DFT results

Q: What does r²SCAN give for W4MnCr7Ge2Si2 [Fmm2]?
A: The D_calc is 10.69 g/cm^3, the mean NN distance is 2.562 Å, the a-axis length is 8.716 Å, the unit-cell edge length b is 8.720 Å, the c is 11.09 Å and the average distance d_avg from Mn to the 14 nearest atoms is 2.756 Å.

Q: What does SevenNet-l3i5 (machine-learned potential) give for CaLaGaS4 [P21/m]?
A: The atomic volume is 23.9 A^3/atom.